At the r2SCAN+rVV10 level, the reaction Nb-O + CH3OH → Nb-OCH3 + H-O of one molecule with one Nb-O bond in amorphous Nb2O5 (at one 1.8 Å bond picked for a low product, with the attacked Nb bonded to 5 O, and the leaving O to 2 Nb at an angle of 142° to the bond, with the molecule beside it, before it reacts) (remark: a learned potential made the glass; other bonds change too) shows a Bader atomic charge Q of the attacked niobium centre of 2.86 e, a Bader effective charge of the departing O atom of -1.11 e, a net Bader charge on the reacting molecule's O of -1.25 e and a net Bader charge on the transferring H of 0.67 e.